DFT results

Task: estimate the revTPSS result for intermetallic ZrPd (space group Cmcm).
Answer: volume 18.6 Å³/atom

Q: What does G₀W₀@r2SCAN give for intermetallic Sr4GaSn3 (space group Pmm2)?
A: The lifetime of electrons at 2 eV by G0W0 is 5.4 fs, the inelastic mean free path of electrons at 2 eV by G0W0 is 2.54 nm, the inelastic mean free path of electrons at 5 eV by G0W0 is 0.8 nm, the lifetime of holes at 2 eV by G0W0 is 3.2 fs and the inelastic mean free path of holes at 2 eV by G0W0 is 1.2 nm.

Q: What does r2SCAN, with independent particles give for rutile-type RuO2?
A: The film's extinction coefficient k at 193 nm is 1.29, the film's refractive index n at 193 nm is 2.11 and the thickness for an optical density of 3 at 193 nm is 82 nm.

Task: estimate the r2SCAN+D4 result for orthorhombic SiAs2.
Answer: shear modulus 17 GPa and Young's modulus 41 GPa

Q: What does r2SCAN with the gap of HSE06, with independent particles give for GaCuSiSe4 (space group I-4)?
A: The highest principal refractive index at 1550 nm is 2.65.

Task: estimate the Boltzmann equation in r2SCAN+rVV10 result for scandium indium sulfide (ScIn3S6) (space group R3).
Answer: share of the lattice thermal conductivity that is tunnelling between modes at 300 K by the Boltzmann equation in r2SCAN 7.92 %, ratio of the best direction's lattice thermal conductivity to the worst's at 300 K by the Boltzmann equation in r2SCAN 1.19, lattice thermal conductivity in its worst direction at 300 K by the Boltzmann equation in r2SCAN 2.83 W/(m K), mean width of the phonons, as a share of their frequency, at 300 K by the Boltzmann equation in r2SCAN 2.83 % and mean lattice thermal conductivity at 300 K by the Boltzmann equation in r2SCAN 3.00 W/(m K)

Task: estimate the AMSET without the carriers' screening of phonons (r2SCAN's bands fitted to HSE06's, with spin-orbit coupling) result for barium zinc antimonide (Ba2ZnSb2) (space group Ibam).
Answer: mobility of holes at 900 K by AMSET 13 cm²/(V s), peak power factor with holes at 900 K by AMSET 12.4 μW/(cm K²), Seebeck coefficient with 10¹⁹ holes per cm³ at 900 K by AMSET 377 μV/K, peak figure of merit with holes at 900 K for an assumed lattice 0.71, mobility of holes at 900 K by AMSET along the second-best axis 13 cm²/(V s) and rate at which polar phonons scatter holes in the pure crystal at 900 K 222.4 per ps

Task: estimate the r2SCAN+rVV10 result for copper gallium aluminum telluride (Cu2GaAlTe4) (space group I-4).
Answer: volume 27.0 Å³/atom